Computed values

[PET-OMAD-S (machine-learned potential)] TiSiO4 [F-43m]: min. optical phonon freq. at Γ (imag. as negative) = 29.23 cm-1
[GGA-PBE] CaGeN₂ [R3̄m]: theoretical smallest direct gap = 1.744 eV